wurtzite-structure GaN with 33.3% of its cation sites occupied by Sc ((0001) film, εxx = εyy = -3%, single SQS cell (Ga₃₂Sc₁₆N₄₈)) was studied in LDA (remark: the same calculation in r2SCAN+rVV10 missed its lab check), where its εxx^∞ (x ⊥ c) equals 6.09 and its optical dielectric constant along the c-axis equals 6.32. Within HSE06 on r2SCAN geometries, an O atom (bonded to 1 Ga and 2 Zn; 3.67 Å from the defect) at an O vacancy (charge +2; the missing O was bonded to 1 Ga and 2 Zn; nearest metals Zn at 2.4 Å, Zn at 2.6 Å, Ga at 2.8 Å, Ga at 3.4 Å and Ga at 3.4 Å) in amorphous In-Ga-Zn oxide (In:Ga:Zn = 1:3:2) (remark: such values missed their lab check; a learned potential made the glass) is found to have a nuclear quadrupole coupling constant C_Q of ¹⁷O of 3.25 MHz. Within HSE06//r2SCAN+rVV10, the removal of one surface atom as SiHF2(g) on monolayer H-terminated Si(110) (one H per top Si atom) after adsorbing 1.6 HF molecules per nm² (1.25 nm² surface cell) (remark: not checked against measurements; a rebuilt layer, which a real surface needn't reach; an upper bound) is found to have a ΔE_rem (minimum over sites found, any ligands supplied by the surface) of 2.84 eV. A Cl atom (bonded to Ge; Cl-Ge 2.23 Å) of intact adsorbed GeCl4 on amorphous Al₂O₃ bearing 7.2 OH groups per square nanometer (adsorbate coverage of 0.90 per nm²) was studied in r2SCAN ΔSCF on r2SCAN+rVV10 geometries (remark: its lab check passed, but had no case like this; one small patch, and a learned potential made the glass; the surface is metastable, as it has a lower form; a bond of the surface opens), where its Cl 2p3/2 binding energy (referenced to the vacuum level of the adsorbate-free surface, calibrated to one measured line) equals 203.78 eV. Within r2SCAN on HSE06 geometries, the point defect Nb(Si) in low quartz (silicon dioxide) (charge -1, spin 1, about C2 symmetry, nucleus: Si with 4 O at 1.58 to 1.63 Å, 3.2 Å from the atom with the most spin, mean of 2 alike) (remark: the isotropic part lacks core polarization) is found to have a ²⁹Si Fermi contact term of -9.34 MHz and a ²⁹Si dipolar hyperfine coupling T (A∥ = a_iso + 2T) of -0.75 MHz. The point defect Hf(Y) in YAG (yttrium aluminum garnet) [Ia-3d, no. 230] (chemical potentials referenced to the elemental phases) was studied in HSE06 (remark: a hybrid suits this metal reservoir poorly; not checked against measurements), where its formation energy (EF = Eg/2) equals 0.36 eV, its defect charge state q (EF at midgap) equals 1 e, its E_form at the VBM (q = +1) equals -2.79 eV and its E_form at the VBM (q = 0) equals 2.69 eV. The reaction Ru(EtCp)(NC4H4) → Ru(EtCp)* + NC4H4* (Ru(EtCp)(NC4H4) = (ethylcyclopentadienyl)(pyrrolyl)ruthenium) at a full inhibitor layer of acetylacetone (enol) (bound by Hacac → C5H7O2* + ½ H2; 2.5 per nm²) on bare Ru(0001) (1.57 nm² cell, gas at 10 Pa) was studied in transition-state theory on rev-vdW-DF2//r2SCAN+rVV10 (remark: not checked against measurements; an unconfirmed saddle; the inhibitors move aside, over an unknown barrier; the product can fall back, so it assumes a further step that takes 1 s; the top may be a constrained point on the way into the layer; with estimated vibrations), where its log10 of the site-normalized net reaction rate in s⁻¹ at 150 °C, with competing channels neglected equals -25.3, its log10 of the site-normalized net reaction rate in s⁻¹ at 250 °C, with competing channels neglected equals -23.1 and its log10 of the site-normalized net reaction rate in s⁻¹ at 350 °C, with competing channels neglected equals -21.5. Within PBE0-D3(BJ)//ωB97X-D3(BJ), the gas-phase electron-impact dissociative ionization e + SiF(NCO) → Si(NCO)⁺ + F + 2e (remark: not checked against measurements) is found to have a thermodynamic threshold (T = 0 K) of 13.17 eV.